{"compound": "Y2In3Si2", "space_group": "No. 12", "method": "r²SCAN", "C44 [GPa]": 59.3, "C55 [GPa]": 44.8, "C66 [GPa]": 40.6, "C15 [GPa]": 2.4, "C25 [GPa]": -3.4, "C35 [GPa]": 11.5}
{"compound": "Ca2PtCuAl4", "space_group": "No. 38", "method": "r²SCAN", "C44 [GPa]": 43.3, "C55 [GPa]": 40.7, "C66 [GPa]": 77.5}
{"compound": "rhombohedral CsGeCl3", "space_group": "R3m", "method": "r2SCAN+rVV10", "C11 [GPa]": 26.6, "C12 [GPa]": 6.9, "C13 [GPa]": 11.9, "C33 [GPa]": 21.3, "C44 [GPa]": 14.0, "C14 [GPa]": 5.4}
{"compound": "Ta4Co5Sb5", "space_group": "No. 82", "method": "r²SCAN", "C11 [GPa]": 278, "C12 [GPa]": 100, "C13 [GPa]": 96.5, "C33 [GPa]": 296, "C44 [GPa]": 86.0, "C66 [GPa]": 84.6}
{"compound": "WMo2Fe", "space_group": "No. 65", "method": "r²SCAN", "C11 [GPa]": 435, "C12 [GPa]": 167, "C13 [GPa]": 170, "C22 [GPa]": 398, "C23 [GPa]": 170, "C33 [GPa]": 369}
{"compound": "CoMn5(PO4)6", "space_group": "P1", "method": "r2SCAN+U", "C11 [GPa]": 214, "C12 [GPa]": 100, "C13 [GPa]": 114, "C22 [GPa]": 235, "C23 [GPa]": 90.6, "C33 [GPa]": 194}
{"compound": "La3Si4", "space_group": "No. 71", "method": "r²SCAN", "C11 [GPa]": 144, "C12 [GPa]": 61.9, "C13 [GPa]": 32.2, "C22 [GPa]": 115, "C23 [GPa]": 44.8, "C33 [GPa]": 164}
{"compound": "antimony pentafluoride (SbF5)", "space_group": "No. 15", "method": "r2SCAN+rVV10", "C44 [GPa]": 11.2, "C55 [GPa]": 23.8, "C66 [GPa]": 11.8, "C15 [GPa]": -7.9, "C25 [GPa]": 4.6, "C35 [GPa]": -25.0}
{"compound": "LiC2O2", "space_group": "C2/m", "method": "r²SCAN", "C46 [GPa]": 10.1}
{"compound": "Cs2NaInH6", "space_group": "Fm-3m", "method": "r²SCAN", "C11 [GPa]": 38.3, "C12 [GPa]": 16.1, "C44 [GPa]": 22.7}
{"compound": "NbVO4", "space_group": "No. 14", "method": "r2SCAN+U", "C11 [GPa]": 313, "C12 [GPa]": 180, "C13 [GPa]": 156, "C22 [GPa]": 283, "C23 [GPa]": 170, "C33 [GPa]": 358}
{"compound": "Ni2InTe3", "space_group": "No. 164", "method": "r2SCAN+rVV10", "C11 [GPa]": 118, "C12 [GPa]": 35.3, "C13 [GPa]": 31.8, "C33 [GPa]": 63.7, "C44 [GPa]": 20.8, "C14 [GPa]": 11.4}